When monoclinic Mo3LiO8 (space group No. 12) is calculated with r2SCAN+U, the T_MFA is 25 K and the T_CW is -18 K.
When monoclinic PdCuCl6 (space group No. 12) is calculated with r2SCAN+U+rVV10, the T_MFA is 33 K, the T_CW is -33 K, the energy width of the spin-wave spectrum is 17 meV and the maximum spin wave speed c_max is 18 km s⁻¹.